Ge₄N₄OS (space group Cm), -3% (001) biaxial strain / MACE-MPA-0 (machine-learned potential) / E_strained − E_unstrained: 16.64 meV atom⁻¹ / avg. in-plane stress (+ = tension): -6.315 GPa